Calculated properties

formula  space group  functional  remark  Cs2PtF6–Cs2PtCl6 mixing energy (Fm-3m endmembers as reference) [meV atom⁻¹]
Cs2PtClF5  I4mm, No. 107  DFT (LDA)  doubtful: the cell and its end members may not have kept one structure  17.89